With HSE06, we obtain for the Sc_Hf–Li_i center in m-hafnium oxide (defect charge +1, electron spin 1/2, point symmetry ~C1) a total net spin on hafnium atoms of -0.03 electrons, a total net spin on lithium atoms of 0.00 electrons, a total net spin on oxygen atoms of 1.04 electrons and a total net spin on scandium atoms of -0.01 electrons.

With r2SCAN on HSE06 geometries, we obtain for the N_O–Sc_Hf center in ordered Hf0.5Zr0.5O2 (space group Pc) (polar orthorhombic phase, alternating Hf/Zr (001) layers, charge state +1, S = 1/2, O site coordinated by 2 Hf and 1 Zr (average distance 2.11 Å), approximately C1 symmetry) a total net spin on hafnium atoms of 0.01 electrons, a total net spin on nitrogen atoms of 0.76 electrons, a total net spin on oxygen atoms of 0.23 electrons, a total net spin on scandium atoms of 0.00 electrons and a total net spin on zirconium atoms of 0.00 electrons.